Calculated properties

| formula | symmetry | functional | remark | energy of mixing from Sc5CuS8 and Sc5CuSe8 in the F-43m structure [meV/atom] |
|---|---|---|---|---|
| CuS$_3$Sc$_5$Se$_5$ | Cm | mBEEF | doubtful: it includes the strain energy of another functional's geometry | 2.147 |